First-principles data

Formula & Space group & System & Functional & Remark & Result \\
\hline
bixbyite diindium trioxide & - & nickel replacing indium, In(S6) site, q = +1, without phonon-carrier scattering, n_def = 1e20 cm⁻³, T = 300 K, RTA & HSE06 (partly with r2SCAN force constants) + T-matrix and Boltzmann transport & the same calculation in r2SCAN missed its lab check on dopants that give free carriers; the defect's scattering is probably a little low; the change in the bonds probably reaches beyond the atoms calculated & phonon frequency (below which 50% of the heat is carried) 1.5 THz; phonon mean free path (below which 50% of the heat is carried) 120 nm \\
4H-SiC & P63mc & Na on C's site, 4H polytype, hexagonal (h) C site, charge +3, Na relaxed off the site, like an interstitial beside a vacancy, no free-carrier scattering, 1e20 defects/cm³, 300 K, relaxation-time approximation & PBEsol (partly with r2SCAN force constants) + T-matrix and Boltzmann transport & the same calculation in r2SCAN missed its lab check on dopants that give free carriers; the defect's scattering is probably a little low; from a small supercell, whose images affect the defect strongly; rough, as a distortion around the defect is nearly unstable & phonon frequency (below which 50% of the heat is carried) 2.6 THz; phonon mean free path (below which 50% of the heat is carried) 430 nm \\
B4 zinc monoxide & - & titanium replacing zinc, defects of charge +2 at 1×10²⁰ cm⁻³, 300 K, single-mode relaxation time approximation, no scattering by free electrons or holes & PBEsol (partly with r2SCAN force constants) + T-matrix and Boltzmann transport & the same calculation in r2SCAN missed its lab check on dopants that give free carriers; the defect's scattering is probably a little low & phonon frequency (below which 50% of the heat is carried) 1.8 THz; phonon mean free path (below which 50% of the heat is carried) 140 nm \\
monoclinic ZrO2 & P21/c & 300 K, relaxation-time approximation & HSE06 (partly with r2SCAN force constants) + Boltzmann transport (3- and 4-phonon and isotope scattering) & the host's anharmonic force constants fit less well than usual & phonon frequency (below which 10% of the heat is carried) 0.92 THz; phonon frequency (below which 50% of the heat is carried) 2.8 THz; phonon frequency (below which 90% of the heat is carried) 8.1 THz \\